With DFT (PBEsol), we obtain for B4Hf3 (Immm, orthorhombic) a computed bandgap of 0.00 eV.
Calculations on zincblende zinc(II) sulfide (shear strain of +2.25% between the [110] and [001] directions) with HSE06 hybrid DFT yield a computed bandgap of 3.23 eV. Experimentally, unstrained ZnS (β, F-43m) has a band gap of 3.54 eV (300 K).